ScInO3 (space group R32), +1% (0001) biaxial strain by r2SCAN => a-axis lattice constant 5.478 Å, unit cell dimension c 14.39 Å, density 5.538 g cm⁻³, average nearest-neighbor distance 2.113 Å, smallest first-neighbour distance of oxygen 2.091 Å, maximum distance from O to its first-shell neighbors 2.279 Å
FeCoO2 (space group P3m1), under uniaxial strain of +0.75% in the [0001] direction by PBEsol (remark: doubtful) => stress along the uniaxial loading direction (positive for tension) 0.511 GPa
InS, two-dimensional crystal by PBEsol => theoretical minimum direct band gap 2.035 eV
ZrHfSiGe (space group Pmm2) by PBE => ΔEf -0.55 eV atom⁻¹